Computed values

1. bare Mo(110) vs. a-HfO<sub>2</sub> (6.7 OH/nm²), initial uptake of MoCl5 after the inhibitor 3-hexyne (100 Pa; a full layer wherever it stays), p<sub>precursor</sub> = 10 Pa: transition-state theory on r2SCAN+rVV10 (no better than guessing on published processes) (remark: this method missed its lab check on sticking probabilities; first steps on ideal surfaces, not a film's selectivity; one patch of a glass that a learned potential made; this approach missed its lab check on selectivity; uptake on HfO2 may be too high; uptake on Mo(110) is rough) log10 of the uptake rate on Mo(110) over that on HfO2 (250 °C) 0.0